| Formula | Symmetry | System | Method | Remark | E_form [eV] |
|---|---|---|---|---|---|
| GeSiC | P-3m1 | neutral Si-on-Ge antisite, 24-atom cell, from the pure elements | vdW-DF-cx | doubtful: it includes the strain energy of another functional's geometry | -0.6 |
| Al3PAs2 | Pm | neutral As vacancy (site 3 of 4), 48-atom cell, from the pure elements | DFT (PBEsol) | - | 3.9 |
| Cu2AgI4 | I-4, #82 | neutral Ag-on-Cu antisite (site 1 of 2), 35-atom simulation cell, with respect to the elemental phases | DFT-LDA | doubtful: it includes the strain energy of another functional's geometry | 0.0 |
| Au2VTi5 | P-4m2, #115 | neutral Au-on-vanadium antisite, 32-atom simulation cell, with respect to the elemental phases | SevenNet-l3i5 (machine-learned potential) | - | -0.7 |
| BiSO | I4/mmm, #139 | neutral vacancy on the Bi sublattice, 30-atom simulation cell, with respect to the elemental phases | DFT (r2SCAN) | - | 3.3 |
| FeMn2C6N6 | P-31m, #162 | neutral N-on-C antisite, 30-atom simulation cell, with respect to the elemental phases | hybrid DFT (HSE06) | doubtful: it includes the strain energy of another functional's geometry | 1.8 |
| Ga2WHf2 | P4/mbm, #127 | neutral W-on-Hf antisite, 30-atom simulation cell, with respect to the elemental phases | rev-vdW-DF2 | doubtful: it includes the strain energy of another functional's geometry | 1.2 |
| AlIn3Pd4 | R3, #146 | neutral N interstitial defect, 32-atom simulation cell, with respect to the elemental phases | DFT (r2SCAN) | doubtful | 2.2 |
| Ba5Al5P | P-6m2 | neutral P vacancy, 44-atom cell, from the pure elements | hybrid DFT (HSE06) | doubtful: it includes the strain energy of another functional's geometry | 2.6 |
| Al3GaIn2P6 | Pm, #6 | neutral native In interstitial, 24-atom simulation cell, with respect to the elemental phases | DFT (r2SCAN) | - | 4.2 |
| SnGe3Si2N8 | C2/m, #12 | neutral vacancy on the Ge sublattice (4-fold site), 28-atom simulation cell, with respect to the elemental phases | DFT (PBEsol) | doubtful: the cell isn't fully relaxed | 7.8 |
| CoTa4P | P4/mcc, #124 | neutral H interstitial defect, 24-atom simulation cell, with respect to the elemental phases | hybrid DFT (HSE06) | doubtful: it includes the strain energy of another functional's geometry | 0.1 |